* InHg2Au2PdLa3 (space group #38): r²SCAN interband part of Im ε(ω) at a photon energy of 3 eV 10, interband part of Im ε(ω) at a photon energy of 5 eV 6.5
* Ga2NiY2 (space group #12): r²SCAN nearest-neighbour bond length d(Ni–Ga) 2.41 angstrom, nearest-neighbour bond length d(Y–Ga) 2.98 angstrom
* C14H14BrFO (space group #1): r²SCAN+rVV10 energy above the convex hull 183 meV per atom, energy of cohesion 4.87 eV per atom, density ρ 1.69 g/cm3
* PaEuAs2 (space group #166): r²SCAN+rVV10 ΔE_f -1.41 eV per atom
* MnCuNaTe2 (space group #156): r²SCAN+rVV10 electron effective mass for density of states calculations 3.2 m_e, conduction band effective density of states N_c at room temperature 1.4e+20 per cm³, gap to the next-higher conduction band in the same spin channel 0.00 eV, hole mass 0.59 m_e, DOS effective mass m*_DOS (holes) 1.0 m_e, valence-band effective DOS at room temperature 2.5e+19 per cm³
* PaSeBr2 (space group #11): r²SCAN+rVV10 volume 34.3 Å³ per atom
* Al2NbTi3 (space group #164): r²SCAN (remark: metallic, and in good metals electrons carry most of the heat) B/G ratio 1.89, longitudinal sound velocity v_L 6.75 km s⁻¹, shear sound velocity 3.76 km s⁻¹, average sound velocity 4.18 km s⁻¹, T_Debye 488 K, κ_L,min 1.2 W/(m K)
* Rb2Ni(H2P2O7)2·2H2O (space group #2): r²SCAN+U shifted to the HSE06 gap 589 nm refractive index along an indicatrix axis inclined at 44° to a 1.52, n(589 nm) at 51° from the b axis 1.54, RI at 589 nm (25° from the c axis) 1.57
* Sn2V (space group #180): r²SCAN worst-axis ρ_0λ 41.2 ×10⁻¹⁶ Ω m²
* Ba3Cu4Ga2 (space group C2/m): r²SCAN Ba 5p PDOS per atom integrated over occupied states 6.0, mean energy of the filled barium 5p states measured from the Fermi level -14.14 eV, Cu 3d PDOS per atom integrated over occupied states 9.8, mean energy of the filled copper 3d states measured from the Fermi level -3.03 eV, Ga 4s PDOS per atom integrated over occupied states 1.5, mean energy of the filled gallium 4s states measured from the Fermi level -6.31 eV
* Y2RuGaC (space group P4/mmm): r²SCAN main component V_zz of the EFG tensor at Y -15.0 ×10²¹ V/m², Y quadrupolar asymmetry parameter η_Q 0.63, main component V_zz of the EFG tensor at Ru -23.5 ×10²¹ V/m², Ru quadrupolar asymmetry parameter η_Q 0.00, absolute value of the nuclear quadrupole coupling constant of ruthenium 261 MHz, max. NQR freq. (Ru) 78.4 MHz
* C10H8ClN3O2 (space group #2): r²SCAN+rVV10 compression modulus 11 GPa
* Sn2AgSc (space group #123): r²SCAN ħω_p 5.49 eV, v_F,rms 7.52 ×10⁵ m/s, bulk resistivity × electron mean free path 13.1 ×10⁻¹⁶ Ω m², ħω_p,min 5.16 eV, largest principal value of ω_p 6.10 eV, ρ × λ (best axis) 10.8 ×10⁻¹⁶ Ω m²
* SrRhIr2Ga4 (space group R-3m): r²SCAN average interband ε₂ between 800 and 2500 nm 27
* Fe3V2SbP6O24 (space group #146): HSE maximum absolute site-projected moment within Fe spheres 4.06 μ_B, maximum absolute site-projected moment within V spheres 2.29 μ_B
* CoTa2As (space group #38): r²SCAN ΔE_f -0.31 eV per atom
* ordered TlGa0.5Al0.5S2 (space group #82): HSE calculated band gap 2.84 eV
* In2Rh2Mg7 (space group #71): r²SCAN interband part of Im ε(ω) at a photon energy of 3 eV 14, interband part of Im ε(ω) at a photon energy of 5 eV 3.8
* Pb2SeO4F2 (space group #15): r²SCAN shifted to the HSE06 gap direct absorption edge (α = 1 μm⁻¹) 5.14 eV, calculated E_onset − E_g 0.48 eV, direct absorption edge (α = 10 μm⁻¹) 5.54 eV, direct-transition absorption coefficient α(589 nm) 0.00 per μm, ideal solar cell efficiency η (thickness L = 0.5 μm, direct absorption) 0.0 %
* Au3AgMg2 (space group #12): r²SCAN mean Bader atomic volume of magnesium 5.9 Å³, mean Bader atomic volume of silver 23.2 Å³, mean Bader atomic volume of gold 23.6 Å³
* FeS2O6 (ferrous dithionate) (space group #2): r²SCAN+U band gap pressure coefficient -18.6 meV/GPa, calculated volume deformation potential of the band gap a_V 0.57 eV, calculated direct-gap volume deformation potential a_V 0.56 eV, fractional change in magnetic moment per fractional change in volume 0.01, bulk modulus under hydrostatic loading 30.7 GPa
* FeBr2·4H2O (space group #14): HSE calculated E_g^dir 4.19 eV
* RhGaSe3 (space group #62): HSE calculated band gap 2.05 eV
* Au11PdLa (space group #12): r²SCAN interband part of Im ε(ω) at a photon energy of 0.5 eV 95, interband part of Im ε(ω) at a photon energy of 0.75 eV 68, interband part of Im ε(ω) at a photon energy of 1 eV 47, interband part of Im ε(ω) at a photon energy of 1.25 eV 29, interband part of Im ε(ω) at a photon energy of 1.5 eV 20, interband part of Im ε(ω) at a photon energy of 2 eV 16
* ordered Ta0.1Nb0.9 (space group #123): r²SCAN interband part of Im ε(ω) at a photon energy of 3 eV 19, interband part of Im ε(ω) at a photon energy of 5 eV 22
* BaHgSe2 (space group Pmc21): r²SCAN+rVV10 shifted to the HSE06 gap calculated E_onset − E_g 0.10 eV, direct absorption edge (α = 10 μm⁻¹) 2.46 eV, direct-transition absorption coefficient α(589 nm) 7.2 per μm, ideal solar cell efficiency η (thickness L = 0.5 μm, direct absorption) 27.4 %
* AgTlSbTe3 (space group #11): r²SCAN+rVV10 absolute value of the nuclear quadrupole coupling constant of antimony 23.7 MHz, max. NQR freq. (Sb) 6.76 MHz
* Ga2RhMg (space group #14): r²SCAN g(E_F) 0.23 per eV per atom
* CrO5P (space group #9): r²SCAN+U main component V_zz of the EFG tensor at Cr 11.6 ×10²¹ V/m², Cr quadrupolar asymmetry parameter η_Q 0.17, absolute value of the nuclear quadrupole coupling constant of chromium 42.0 MHz, max. NQR freq. (Cr) 21.1 MHz, main component V_zz of the EFG tensor at P 0.91 ×10²¹ V/m², P quadrupolar asymmetry parameter η_Q 0.75
* FeCrGe2 (space group #4): r²SCAN ΔE_f 0.06 eV per atom
* Pa2RhTl3Se6 (space group #12): r²SCAN+rVV10 ħω_p 1.57 eV, v_F,rms 2.56 ×10⁵ m/s, bulk resistivity × electron mean free path 55.2 ×10⁻¹⁶ Ω m², ħω_p,min 1.04 eV, largest principal value of ω_p 2.16 eV, ρ × λ (best axis) 29.9 ×10⁻¹⁶ Ω m²
* Zr2CSb (space group #166): r²SCAN average Zr Bader charge 1.65 e, average C Bader charge -2.23 e, average Sb Bader charge -1.08 e